DFT results

Compound; Symmetry; System; Method; Remark; Result
rhombohedral SmLiTe2; No. 166; -; DFT-r2SCAN; doubtful: the cell isn't fully relaxed; "density of states within about 0.4 eV of the Fermi level 0.757 states/eV per atom; spin polarisation near the Fermi level 63.62 %; largest spin moment on one atom 5.154 μB"
tetragonal GaPdLaN; No. 129; -; DFT-PBEsol; -; density of states within about 0.4 eV of the Fermi level 0.339 states/eV per atom
TmPtSb; F-43m; -; PBEsol+U; doubtful: the run may have ended in a false, metastable or unconverged electronic or spin state; "density of states within about 0.4 eV of the Fermi level 1.711 states/eV per atom; spin polarisation near the Fermi level -81.11 %; largest spin moment on one atom 1.648 μB"
PrFeGe3; I4mm; -; DFT-PBEsol; -; "density of states within about 0.4 eV of the Fermi level 1.647 states/eV per atom; spin polarisation near the Fermi level 72.65 %; largest spin moment on one atom 1.958 μB"
A15 RhCr3; No. 223; -; DFT-PBEsol; -; density of states within about 0.4 eV of the Fermi level 1.432 states/eV per atom
CoGe; Pnma; -; DFT-HSE06; -; density of states within about 0.4 eV of the Fermi level 0.480 states/eV per atom
In2AlGaN3As; P3m1; 1 + 1 superlattice; DFT (LDA); -; density of states within about 0.4 eV of the Fermi level 0.079 states/eV per atom
orthorhombic Ni8WV; No. 59; 2 + 2 superlattice; DFT-PBEsol; doubtful: the average over energy may be far from the value at the Fermi level itself, and can even change the other way; density of states within about 0.4 eV of the Fermi level 1.376 states/eV per atom
orthorhombic ordered Zr0.5Ti0.5Si; No. 31; -; rev-vdW-DF2; -; density of states within about 0.4 eV of the Fermi level 0.383 states/eV per atom
trigonal dizirconium carbide; No. 164; -; DFT-r2SCAN; -; density of states within about 0.4 eV of the Fermi level 0.734 states/eV per atom
tetragonal NiLaSiN; No. 129; -; r2SCAN-L; -; density of states within about 0.4 eV of the Fermi level 0.455 states/eV per atom
Ti2Co4IrPt; P4/mmm; 1 + 1 superlattice; PBEsol+SOC; -; density of states within about 0.4 eV of the Fermi level 1.095 states/eV per atom
orthorhombic ordered ZrTe0.5Se0.5; No. 26; -; MS-PBEl; -; density of states within about 0.4 eV of the Fermi level 0.420 states/eV per atom
AlB2-type niobium diboride; No. 191; -; DFT-HSE06; -; density of states within about 0.4 eV of the Fermi level 0.286 states/eV per atom
monoclinic ordered YSi0.5Ge0.5; No. 12; 4 + 4 superlattice; DFT-r2SCAN; -; density of states within about 0.4 eV of the Fermi level 0.471 states/eV per atom
AlB2-type yttrium diboride; -; -; DFT-HSE06; -; "density of states within about 0.4 eV of the Fermi level 0.238 states/eV per atom; shear modulus (Hill average) 166.5 GPa; Young's modulus (Hill average) 377.5 GPa; elastic constant C11 389.6 GPa; elastic constant C12 53.35 GPa; elastic constant C13 71.41 GPa"
tetragonal AlPt2; No. 139; -; vdW-DF-cx; -; density of states within about 0.4 eV of the Fermi level 0.352 states/eV per atom
HfNbSeSTe2; P3m1; 2 + 2 superlattice; LAK; -; density of states within about 0.4 eV of the Fermi level 0.431 states/eV per atom
trigonal Pt2TeSeS2; No. 156; 1 + 1 superlattice; DFT (LDA); -; density of states within about 0.4 eV of the Fermi level 0.281 states/eV per atom
orthorhombic Zn2CuLaGe; No. 44; -; rev-vdW-DF2; -; density of states within about 0.4 eV of the Fermi level 0.389 states/eV per atom
orthorhombic CoHfB3; No. 63; -; DFT-HSE06; -; density of states within about 0.4 eV of the Fermi level 0.124 states/eV per atom
rhombohedral Cu6PtPdMg4; No. 166; 1 + 1 superlattice; MN12-SX; -; density of states within about 0.4 eV of the Fermi level 0.218 states/eV per atom
trigonal AuCuNi4; No. 164; 2 + 2 superlattice; DFT-PBEsol; -; "density of states within about 0.4 eV of the Fermi level 1.322 states/eV per atom; spin polarisation near the Fermi level -57.18 %; largest spin moment on one atom 0.581 μB"
monoclinic In3AuPd; No. 13; 2 + 2 superlattice; DFT-PBEsol; -; density of states within about 0.4 eV of the Fermi level 0.296 states/eV per atom